## clean (100) surface of silicon with p(2×2) ordering of buckled dimers, I atom (in I3Ti; bonded to Ti, and to Si of the surface; one of 2 alike) of reacted TiI4 (split into I3Ti (on Si) and I (on Si)), adsorption density 0.85 nm⁻²
PBEsol ΔSCF on r2SCAN+rVV10 geometries results
remark: its lab check passed, but had no case like this; other products may be lower
core-level I 3d5/2 binding energy (from the vacuum level of the adsorbate-free surface, calibrated to one measured line): 624.98 eV

## hydroxylated monoclinic HfO2(-111), with 2.3 terminal OH and 2.3 bridging OH per nm², I atom (bonded to Hf of the surface; accepting an H bond from O) of reacted HI (split into I (on Hf) and H (on O)), coverage 0.76 per nm²
r2SCAN ΔSCF on r2SCAN+rVV10 geometries results
remark: its lab check passed, but had no case like this; other products may be lower
core-level I 3d5/2 binding energy (from the vacuum level of the adsorbate-free surface, calibrated to one measured line): 623.63 eV